Simulation summary

When LaSc₃As₄S₄ (#6) is calculated with MACE-MPA-0 (machine-learned potential), the incompressibility is 49 GPa.
When Pb₄Sn₂S₃Se₃ (#8) is calculated with HSE06, the volume per atom is 27.7 Å^3/atom.
We ran SevenNet-l3i5 (machine-learned potential) on BaNiGe2 (Cmcm) and found that its volume per atom is 22.2 Å^3/atom.
When ScZn₃AlO₆ (#160) (under 3 GPa) is calculated with HSE06, the calculated smallest direct gap is 3.930 eV.